crystal & space group & system & functional & remark & DOS near E$_F$ (about ±0.2 eV) [states/eV per atom] \\
\hline
monoclinic Y$_6$Sb$_5$Se (010) & C2/m & film 6.4 angstroms in thickness & r2SCAN+SOC & - & 0.526 \\
orthorhombic VWAsP & Pmn2$_1$ & - & SG4 & - & 0.603 \\
rhombohedral ScPt$_2$Zn$_2$Ga$_2$ (0001) & R$\bar{3}$m & film 13.8 angstroms in thickness & DFT (r2SCAN) & - & 0.454 \\
ZrNiGe & P63mc & (10-10) surface, 3.5 Å film & DFT (r2SCAN) & - & 1.511 \\
tetragonal Hf$_2$IrSi$_2$ (100) & P4/mbm & film 9.3 angstroms in thickness & optPBE-vdW & doubtful & 0.377 \\
cubic TaC (001) & - & film 8.9 angstroms in thickness & rev-vdW-DF2 & - & 0.309 \\
TiCu2 & - & (10-10) film, about 7 Å thick & hybrid DFT (HSE06) & - & 0.769 \\
YScIr & P-62m & (10-10) surface, 18.3 Å film & DFT (r2SCAN) & - & 1.055 \\